First-principles data

With r2SCAN-D4/SMD//B3LYP-D4, we obtain for the aqueous cleavage of the Ge-Si bond of GeH2(SiH3)-SiH3 (a cluster model of SiGe) by OH⁻ (3 further explicit waters, etchant at 1 mol/L, direct path with no adduct) (remark: this method missed its lab check) a Gibbs free energy of association of the separated reactants into the reactant complex at 25 °C of 33.8 kJ mol⁻¹, a G_rel of the intermediate after bond scission and attachment of a new group to the center (25 °C, reference: separated reactants) of 110.6 kJ mol⁻¹, a ΔG(separated reactants → TS2) at 25 °C (H transfer) of 109.1 kJ mol⁻¹ and a ΔG(separated reactants → product complex) at 25 °C of 29.5 kJ mol⁻¹.

Calculations on the gas-phase dissociative electron attachment e⁻ + SnHMe2 → SnHMe⁻ + CH3 with r2SCAN-D4//ωB97X-D3(BJ) (remark: not checked against measurements) yield a thermochemical reaction threshold ΔE(0 K) of 0.57 eV.

With transition-state theory on HSE06-D3(BJ)//r2SCAN+rVV10, we obtain for the reaction Si-H* + Ru(EtCp)2 → Si-Ru(EtCp)* + EtCpH (Ru(EtCp)2 = bis(ethylcyclopentadienyl)ruthenium) at a full inhibitor layer of (dimethylamino)trimethylsilane (bound by SiMe3(NMe2) + H* → SiC3H9* + C2H7N; 3.4 per nm²) on Si(100)-(2×1), with one OH and one H on each dimer, and every OH on the same side of the row (1.18 nm² cell, gas at 10 Pa) (remark: not checked against measurements; crowded by its periodic images; from a constrained structure, not a true saddle; the final products' energy is unknown; with estimated vibrations) a log10(net TOF / s⁻¹) at 150 °C, without competing reactions of -88.5, a log10(net TOF / s⁻¹) at 250 °C, without competing reactions of -72.3 and a log10(net TOF / s⁻¹) at 350 °C, without competing reactions of -61.2.

Calculations on gaseous CoCl2(C2H4) (name: dichloro(ethylene)cobalt) with CCSD(T)//ωB97X-D3(BJ) (remark: not checked against measurements) yield an IP_vert of 9.63 eV and a vertical electron affinity of 2.03 eV.

With r2SCAN ΔSCF on r2SCAN+rVV10 geometries, we obtain for a C atom (in C2H6N; bonded to 3 H and N; one of 2 alike) of reacted Mo(NMe2)4 (split into C6H18MoN3 (on O) and C2H6N (on Si)) on dehydrated amorphous SiO2 surface exposing strained silicon atoms and bearing 1.4 free OH groups per square nanometer (coverage 0.69 per nm²) (remark: its lab check passed, but had no case like this; one small patch, and a learned potential made the glass; the surface is metastable, as it has a lower form; other products may be lower) a C 1s BE (vs. E_vac of the adsorbate-free surface, one-point calibration to experiment) of 290.96 eV.

Calculations on polar orthorhombic Hf0.5Zr0.5O2 (space group 29) with cation-site Ca at 3.12% and compensating O vacancies on 1.56% of the O sublattice ((001) film at -3% biaxial strain, one quasi-random Zr16Hf15CaO63 cell, uniform polarization reversal with the polar and spacer layers swapping roles) with r2SCAN+rVV10 (remark: this method missed its lab check; real films switch at far lower fields) yield an intrinsic E_c from the steepest slope of the path (forward) of 11.1 MV/cm and an intrinsic coercive field from the maximum slope of the switching path, backward of 10.6 MV/cm.

Calculations on interstitial Ni in 4H-SiC [P63mc] (4H polytype, charge +1, spin 1/2, about Cs symmetry, nucleus: C with 4 Si at 1.85 to 2.06 Å and 1 Ni at 1.90 Å, 1.9 Å from the atom with the most spin) with HSE06 yield a ¹³C Fermi contact term a of 14.6 MHz, a dipolar part of the ¹³C hyperfine interaction, (A∥ − A_iso)/2 of 14.7 MHz, a spin density integrated over the atom's Voronoi cell of 0.150 electrons, a s-projected spin magnetization within the atom's PAW sphere of 0.005 electrons and a site-projected net spin of p character (PAW sphere) of 0.084 electrons.

With LAK on r2SCAN geometries, we obtain for an O atom (bonded to 2 In, 1 Ga and 1 Zn; 3.01 Å from the defect) at an O vacancy (charge 0; the missing O was bonded to 2 In and 1 Ga; nearest metals In at 1.7 Å, In at 2.1 Å, Ga at 2.4 Å, Ga at 3.1 Å and Ga at 3.4 Å) in a-InGaZnO4 cooled at a rate of 270 × 10¹² K/s (remark: such values missed their lab check; a learned potential made the glass; the structure isn't a minimum in HSE06) a ¹⁷O QCC (C_Q) of -1.33 MHz.